[PBEsol ΔSCF on r2SCAN geometries] GaP, gallium–phosphorus divacancy (V_Ga–V_P), charge 0, atom: P with 4 Ga at 2.31 to 2.41 Å, 3.9 Å from the defect (remark: such values missed their lab check, which had only other elements; one k-point can split like atoms by about 0.3 eV): core-level P 2p binding-energy shift (relative to the perfect crystal) = 0.33 eV